TiNi2 (space group P63/mmc), (10-10) surface, 4.1 Å film | DFT-HSE06 | electron work function 4.0 eV
YSc2ZrSb2 (space group I4mm), (100) surface, 4.2 Å film | r2SCAN+SOC | electron work function 3.4 eV
Ba<sub>4</sub>CaZn intermetallic (space group P4/mmm), (110) slab, slab thickness = 8.7 Å | AM05 | electron work function 0.7 eV
magnesium zirconium antimonide (MgZrSb) (space group I4/mmm), (001) slab, slab thickness = 7.4 Å | HSE12s+SOC | electron work function 3.4 eV
CrRu<sub>3</sub> intermetallic (space group Pmmn), (001) slab, slab thickness = 4.6 Å | DFT-PBEsol | electron work function 4.9 eV
ZrSeTe (space group P6<sub>3</sub>mc), nanosheet, number of layers: 3 | DFT (LDA) (remark: doubtful) | electron work function 5.2 eV
LaIrIn<sub>4</sub> intermetallic (space group Pmma), (001) slab, slab thickness = 7.4 Å | DFT-HSE06 | electron work function 3.5 eV
Ga<sub>8</sub>Al<sub>3</sub> intermetallic (space group C2/m), (100) slab, slab thickness = 12.8 Å | DFT-r2SCAN | electron work function 4.4 eV
Ti<sub>3</sub>AsSe<sub>3</sub> (10-10) (space group P6<sub>3</sub>/m), slab thickness = 8.5 Å | DFT-HSE06 | electron work function 4.5 eV
SnGeTe<sub>3</sub> (010) (space group Ima2), slab thickness = 18.9 Å | DFT-PBEsol (remark: doubtful) | electron work function 4.4 eV
NbVMn<sub>2</sub> intermetallic (space group P4/mmm), (110) slab, slab thickness = 8.3 Å | DFT (LDA) | electron work function 4.4 eV
CrCo2 (space group Cmcm), (010) surface, 6.4 Å film | optB86b-vdW+SOC | electron work function 5.3 eV
Cu8In (space group I4/mmm), (100) surface, 11.6 Å film | BEEF-vdW | electron work function 4.6 eV
magnesium titanium nitride (MgTiN<sub>2</sub>) (space group R-3m), (10-10) slab, slab thickness = 4.3 Å | r2SCAN+D3(BJ) | electron work function 3.9 eV
tantalum (311) (space group Im-3m), slab thickness = 5.4 Å | DFT (LDA) | electron work function 4.1 eV [experiment: Ta (bcc, Im-3m): work function 4.1 eV (average apparent electron work function)]
SrAgIn<sub>2</sub>Sn intermetallic (space group I4mm), (100) slab, slab thickness = 6.9 Å | DFT-r2SCAN | electron work function 3.8 eV
magnesium copper antimonide (MgCuSb) (space group P6<sub>3</sub>mc), (10-10) slab, slab thickness = 15.0 Å | DFT-r2SCAN | electron work function 4.4 eV
MgRuIrSn intermetallic (space group F-43m), (110) slab, slab thickness = 6.7 Å | DFT-HSE06 | electron work function 4.4 eV
CaNiGa<sub>2</sub> intermetallic (space group Cmcm), (110) slab, slab thickness = 11.2 Å | r2SCAN+SOC | electron work function 4.5 eV
Zr<sub>6</sub>Ga<sub>2</sub>Al intermetallic, (10-10)-oriented film, thickness: approx. 13 Å, indexing: ordered cell, substitution: In for outermost Ga | DFT-r2SCAN | electron work function 3.9 eV
nickel iron selenide (NiFe<sub>2</sub>Se<sub>4</sub>) (space group C2/m), (001) slab, slab thickness = 10.4 Å | DFT-r2SCAN (remark: doubtful) | electron work function 5.1 eV
RuPt intermetallic (space group R-3m), (10-11) slab, slab thickness = 4.7 Å | DFT-r2SCAN | electron work function 5.3 eV
LiZrRhSn intermetallic (space group F-43m), (110) slab, slab thickness = 6.8 Å | optB88-vdW | electron work function 3.4 eV
Ti<sub>5</sub>MnPt<sub>6</sub> intermetallic (space group Immm), (001) slab, slab thickness = 17.6 Å | DFT-r2SCAN (remark: doubtful) | electron work function 4.4 eV